| Crystal | Space group | Method | Computed Kane energy at the minimum direct band gap [eV] | Computed blueshift of the optical absorption onset from the electronic band gap [eV] |
|---|---|---|---|---|
| rhombohedral TlSbO3 | #148 | DFT-r2SCAN | 1.86 | 0.05 |